{"compound": "pristine anatase TiO2(101)", "system": "surface Ti atom (bonded to 3 O, and to N of the adsorbate; 0.9 Å above the adsorbate-free surface's top heavy atom) beside the adsorbed product of the step Hf(NMe2)3* → Hf(NMe2)2* + NMe2* (earlier: Hf(NMe2)4 dissociates at its bond to NMe2), coverage 0.86 per nm²", "method": "HSE06 ΔSCF on r2SCAN+rVV10 geometries", "remark": "its lab check passed, but had no case like this; the product may have lower forms; less sure, as electrons probably drifted into a level that the hole pulls down; less sure for a transition metal in a compound", "ΔBE(Ti 2p3/2) vs. the substrate peak [eV]": -1.32}
{"compound": "clean TiN(100) surface", "system": "surface Ti atom (bonded to 5 N, and to C of the adsorbate; 0.1 Å below the adsorbate-free surface's top heavy atom) beside the adsorbed product of the step CCTBA → CO* + C11H10Co2O5* (CCTBA dissociates at its Co-C bond), coverage 0.86 per nm²", "method": "RPBE ΔSCF on r2SCAN+rVV10 geometries", "remark": "its lab check passed, but had no case like this; the product may have lower forms", "ΔBE(Ti 2p3/2) vs. the substrate peak [eV]": -0.10}
{"compound": "clean C54-TiSi2(001)", "system": "surface Ti atom (bonded to 7 Si, and to C of the adsorbate; level with the adsorbate-free surface's top heavy atom) beside intact adsorbed BMe3, coverage 0.64 per nm²", "method": "RPBE ΔSCF on r2SCAN+rVV10 geometries", "remark": "its lab check passed, but had no case like this; the thin slab distorts; the surface is metastable, as it has a lower form; a bond of the surface opens", "ΔBE(Ti 2p3/2) vs. the substrate peak [eV]": 0.56}